First-principles data

When the Ta_i defect in alpha-aluminium oxide (charge +2, spin 1/2, about Ci symmetry, nucleus: Al with 6 O at 1.80 to 2.00 Å, 2.91 Å from the atom with the most spin, mean of 2 alike) is calculated with DD-PBE0 on HSE06 geometries (remark: this charge is never the stable one; the isotropic part lacks core polarization), the isotropic ²⁷Al hyperfine coupling a is 11.5 MHz and the axial ²⁷Al hyperfine coupling b (A∥ = a + 2b) is 0.68 MHz. We ran HSE06 on interstitial N in zinc-blende GaAs in F-43m (in its lowest form at each charge) and found that its lowest principal value of the elastic dipole (positive if it expands the crystal) (charge -1, Fermi level at the valence band top) is -1.1 eV, its middle principal value of the elastic dipole (positive if it expands the crystal) (charge -1, Fermi level at the valence band top) is 4.1 eV and its highest principal value of the elastic dipole (positive if it expands the crystal) (charge -1, Fermi level at the valence band top) is 11.3 eV. We ran rev-vdW-DF2 on r²SCAN+rVV10 geometries on the reaction Zn-O + HF → Zn-F + H-O of one molecule with one Zn-O bond in glassy Zn2SiO4 (minimum from a search over such bonds) (remark: the same calculation in r2SCAN+rVV10 missed its lab check on reaction energies; a learned potential made the glass; the search is unsure in glasses with a metal; the attacked bond doesn't fully break) and found that its reaction energy (from the free gas and the empty glass, negative if favourable) is -1.45 eV. When a N_O-Sc_Mg pair in periclase (magnesia) (lowest-energy configuration for each charge state) is calculated with HSE06 (remark: the pair may not be bound; not checked against measurements), the relaxation volume (charge +2, Fermi level at the valence band top) is 10.7 Å³ and the relaxation volume (charge +2, Fermi level at the conduction band bottom) is 31.3 Å³. When a C atom (bonded to 3 C and Ru; one of 3 alike) of intact adsorbed (2,4-dimethylpentadienyl)(ethylcyclopentadienyl)ruthenium on dried amorphous SiO2, with strained, exposed Si and 1.4 free OH per nm² (coverage 0.69 per nm²) is calculated with r²SCAN ΔSCF on r²SCAN+rVV10 geometries (remark: not checked against measurements; one small patch, and a learned potential made the glass; the surface is metastable, as it has a lower form), the core-level C 1s binding-energy shift (relative to C bonded to 3 C and Ru in gaseous Ru(EtCp)(dmpd), a mean over 3 such atoms) is 1.76 eV, the initial-state part of the C 1s shift (relative to C bonded to 3 C and Ru in gaseous Ru(EtCp)(dmpd), a mean over 3 such atoms) is 2.41 eV and the final-state (screening) part of the C 1s shift (relative to C bonded to 3 C and Ru in gaseous Ru(EtCp)(dmpd), a mean over 3 such atoms) is -0.65 eV. When a tetragonal-phase (P4mm) PbTiO3 (001) capacitor with a SrO-ended SrRuO3(001) lower electrode and an Ir(001) upper electrode, shorted (17 cation planes with TiO2 terminal layers, cubic perovskite SrRuO3 plus fcc Ir taking the film's in-plane lattice constant, abrupt single-domain, negative polarization bound charge at the top interface) is calculated with r²SCAN+rVV10 (remark: not checked against measurements; carriers spilled into the film in r2SCAN+rVV10, so barriers and fields reflect a pinned band edge, not the interface), the out-of-plane zero-field polarization of the structure in the film's middle is 79.2 μC/cm² and the electric displacement field in the film's middle is 77.5 μC/cm². When Mg on Zr's site next to Ti on Zr's site in monoclinic ZrO2 in P21/c (charge -1, spin 1/2, about C1 symmetry, nucleus: Mg with 6 O at 2.10 to 2.27 Å, part of the defect, 2.17 Å from the atom with the most spin) is calculated with PBEsol on HSE06 geometries (remark: this charge is never the stable one), the quadrupole coupling eQVzz/h of ²⁵Mg is -5.34 MHz and the net spin on the atom (in its Voronoi cell) is -0.003 electrons. When a Zn atom (neighbours O at 1.88, 1.93, 2.07 and 2.08 Å; nearest metal Ga at 2.85 Å; 2.22 Å from the defect) at an O vacancy (charge +2; the missing O was bonded to 1 In, 2 Ga and 1 Zn; nearest metals Ga at 1.9 Å, Zn at 2.2 Å, In at 2.3 Å, Ga at 2.4 Å and Ga at 3.5 Å) in amorphous indium gallium zinc oxide with an atomic ratio of In:Ga:Zn = 1:4:1 is calculated with r²SCAN ΔSCF (remark: not checked against measurements; a learned potential made the glass; includes a lasting rearrangement of the glass; without the cell's charged background, about 0.2 eV higher per unit of positive charge), the core-level Zn 2p binding-energy shift (relative to its element's mean in the defect-free film) is 0.15 eV.